formula; symmetry; system; method; remark; result
ordered K2.5Rb1.5ThSe4; P1; -; DFT (r2SCAN); -; average volume per atom 38 A^3/atom
Co4Rh; I4/mmm; (101) facet, 10.1 Å film; DFT (r2SCAN); -; net magnetic moment μ 1.7 Bohr magnetons per atom
Sc3Ru3Ge2Si; P-62m; -; DFT (r2SCAN); -; mean density of states in a window of roughly ±0.2 eV centred on EF 0.244 states/eV per atom
N6Nb5Zr; P-6m2; neutral vacant N site (site 3 of 3), 48-atom cell, from the pure elements; hybrid DFT (HSE06); doubtful: it includes the strain energy of another functional's geometry; formation energy 3.3 eV
skippenite (Bi2Se2Te); -; Si-for-Se substitution, 1 in 14; DFT (LDA); doubtful: it includes the strain energy of another functional's geometry; ΔE_sub 2.1 eV
ordered K0.25Rb0.75LiTe; I4mm; -; hybrid DFT (HSE06); -; E_form -1.2 eV atom⁻¹
CuInMg2S4; I-42m; -; DFT (r2SCAN); -; calculated minimum direct band gap 1.528 eV
N3Sc2Ti; I4/mmm; B-for-N substitution (next to 5 Sc and 1 Ti), 1 in 15; hybrid DFT (HSE06); -; mean density of states in a window of roughly ±0.4 eV centred on EF 0.126 states/eV per atom